DFT results

The (130) surface of V3SiN (Cmcm) was studied in PET-MAD, where its non-dissociative N2 adsorption energy for structures optimised and evaluated with a machine-learning interatomic potential equals -0.85 eV.
LaMn2Si2(001) (No. 139) was studied in PET-MAD, where its non-dissociative N2 adsorption energy for structures optimised and evaluated with a machine-learning interatomic potential equals -0.86 eV.
ZrWRu2P2(101) (No. 11) was studied in PET-MAD, where its non-dissociative N2 adsorption energy for structures optimised and evaluated with a machine-learning interatomic potential equals -1.24 eV.
Within PET-MAD, Zr2Rh2Pb(110) (No. 127) is found to have a non-dissociative N2 adsorption energy for structures optimised and evaluated with a machine-learning interatomic potential of -1.50 eV.
DyScNi4(100) (No. 216) was studied in PET-MAD, where its non-dissociative N2 adsorption energy for structures optimised and evaluated with a machine-learning interatomic potential equals -1.60 eV and its dissociative adsorption energy of N2 with fragments on neighboring sites, relaxed and evaluated with a machine-learned potential equals -1.69 eV.
ZrTcP(11-21) (No. 189) was studied in PET-MAD, where its non-dissociative N2 adsorption energy for structures optimised and evaluated with a machine-learning interatomic potential equals -1.17 eV.